Formula, Space group, Case, Functional, Heat of solution of Cu [eV], Heat of solution of Cu at saturation [eV], Change of volume by one atom of Cu [Å³], Excess of the heat at saturation over that from the element [eV]
zirconium carbide (Zr6C5), #12, dilute Cu solute, DFT-r2SCAN, 1.77, 1.94, 9.4, 0.16
Ru-Rh compound Ru5Rh, #8, dilute Cu solute, DFT-PBEsol, 0.75, 0.75, -1.1, 0.00
TiW3, Fm-3m, dilute Cu solute, DFT-r2SCAN, 0.64, 0.98, -2.4, 0.35
niobium molybdenum antimonide (Nb4MoSb4), #87, dilute Cu solute, DFT-r2SCAN, 1.02, 1.02, -0.2, 0.00